First-principles data

## amorphous Si3N4 with 4.3 NH2 and 4.3 NH per nm², reaction Ru(dmbd)(CO)3 → RuC9H10O3(NH2)* (in which the surface's Si-N bond parts, with what it took from the surface in brackets; Ru(dmbd)(CO)3 = tricarbonyl(2,3-dimethylbutadiene)ruthenium), 1.16 nm² cell
optB88-vdW//r²SCAN+rVV10 results
remark: r2SCAN+rVV10 missed its lab check on barriers; its edge-sharing tetrahedra may be unusually reactive; one patch of a glass that a learned potential made; the slab has a lower form
activation barrier relative to the adsorbed state: 1.77 eV
transition-state energy relative to the separated reactants: 0.85 eV

## H-terminated Si(100)-(2×1), one H per dimer atom, etch step (*Si)2(*SiH)Si(OH) + H2O(g) + NH3(g) → (*Si)2Si(OH)2 + *SiH2 + NH3(g) (H2O breaking the Si-Si dimer bond, with NH3 as the proton's relay), cell area 1.18 nm²
RPBE//r²SCAN+rVV10 results
remark: r2SCAN+rVV10 missed its lab check on barriers; a higher saddle may lie on the way; a lower path may exist; the saddle covers only part of the step
E<sub>a</sub> from the adsorbed state: 1.35 eV
transition-state energy relative to the separated reactants: 0.91 eV
reverse reaction barrier with the products still adsorbed: 1.58 eV

## α-cristobalite SiO<sub>2</sub>(101) surface with 4.9 single silanols/nm², etch step (*O)3SiBr + HF(g) + H2O(g) → (*O)3SiF + HBr(g) + H2O(g) (HF replacing Br, with H2O as the proton's relay), in-plane cell area of 1.63 nm²
rev-vdW-DF2//r²SCAN+rVV10 results
remark: r2SCAN+rVV10 missed its lab check on barriers; a higher saddle may lie on the way; a lower path may exist; the saddle covers only part of the step
E<sub>a</sub> (from the adsorbed state): 1.31 eV
transition-state energy relative to the separated reactants: 0.00 eV
reverse barrier from an intermediate: 1.36 eV

## hydroxylated monoclinic ZrO2(-111), with 4.5 bridging OH per nm², reaction C4H9O2* + H2 → C4H10O2 + H* at a full inhibitor layer of butanal (bound by butanal + H* → C4H9O*; 3.0 per nm²), 1.33 nm² cell
HSE06-D3(BJ)//r²SCAN+rVV10 results
remark: r2SCAN+rVV10 missed its lab check on layers' densities and losses; the reference surface relaxed to a lower form
activation barrier relative to the adsorbed state: 1.27 eV
transition-state energy relative to the separated reactants: 1.15 eV
reaction energy before product desorption, relative to the separated reactants: 0.94 eV
reaction energy from the separated reactants to the separated products: 2.56 eV
gaseous product desorption energy: 1.61 eV

## bare tungsten(110), reaction benzotriazole → C6H4N3* + H* (by C-H scission), supercell area of 1.13 nm²
optB88-vdW//r²SCAN+rVV10 results
remark: r2SCAN+rVV10 missed its lab check on barriers
activation barrier relative to the adsorbed state: 0.72 eV
transition-state energy relative to the separated reactants: -2.70 eV

## otherwise adsorbate-free Si(001)-(2×1), reaction SiH3* → SiH2* + H* (decomposition of an adsorbed fragment; the group's H moves to a surface Si atom that is three or more bonds from its site, and its Si atom bonds to a surface Si atom that is two bonds from its site) at the two atoms of one dimer (Ge-SiH3 and Ge-H), surface supercell of 2.36 nm²
r²SCAN+rVV10 results
remark: this method missed its lab check on barriers; a bare dimer is flat rather than buckled in some state; a lower path may exist; a spin crossing wasn't calculated
energy barrier: 0.86 eV
reverse activation barrier E<sub>a</sub>(rev): 1.58 eV

## otherwise H-covered Ge(001)-2×1, strained by +1.5% in its plane, reaction Cl* + H* → HCl(g) (recombinative desorption) at the two atoms of one dimer (Ge-Cl and Ge-H), 2.64 nm² cell
r²SCAN+rVV10 results
remark: this method missed its lab check on barriers; no saddle was found
energy barrier: 2.12 eV

## non-crystalline HfO<sub>2</sub> with 6.7 surface OH groups per square nanometer, reaction [C6H6N]* + Hf(OtBu)4 → OtBu* + [C6H6N]Hf(OtBu)3 (Hf(OtBu)4 = tetrakis(tert-butoxo)hafnium) at a full inhibitor layer of aniline (bound by aniline + OH* → C6H6N* + H2O; 4.2 per nm²), less one molecule per cell,, supercell area of 1.19 nm²
rev-vdW-DF2//r²SCAN+rVV10 results
remark: not checked against measurements; an unconfirmed saddle; crowded by its periodic images; one patch of a glass that a learned potential made
activation barrier relative to the adsorbed state: 2.06 eV

## hydroxylated α-Al<sub>2</sub>O<sub>3</sub> substrate, (0001) face, bridging OH site density 15.3 nm⁻², reaction O-H* + (O)2HfCl2* → (O)3HfCl* + HCl (later ligand exchange; following O-H* + HfCl4 → O-HfCl3* + HCl and then O-H* + O-HfCl3* → (O)2HfCl2* + HCl; the grafted Hf is bonded to two O and two OH of the surface), surface supercell of 1.37 nm²
rev-vdW-DF2//r²SCAN+rVV10 results
remark: r2SCAN+rVV10 missed its lab check on barriers; no saddle was found
energy barrier: 1.14 eV
energetic span δE, max(E<sub>j</sub> − E<sub>i</sub>) with state j after state i, desorption included: 1.14 eV